DFT results

## additional H atom in a-Ti<sub>47</sub>N<sub>33</sub>O<sub>20</sub>, averaged over cells
r2SCAN meta-GGA results
remark: not checked against measurements; a learned potential made the glass
ZPVE correction to the minimum-site solution energy, H<sub>2</sub> gas reference: 0.08 eV
ΔE<sub>ZPE</sub> for the activation energy of permeation from H<sub>2</sub>(g): 0.02 eV
zero-point correction to the activation energy of diffusion: -0.06 eV